DD-RSH-CAM predicts that a substitutional indium atom (In_Ge) in α-germanium has a distance from the In atom to its nearest neighbour, Ge (charge 0) of 2.54 Å and a displacement of the In atom from the lattice site (charge 0) of 0.01 Å.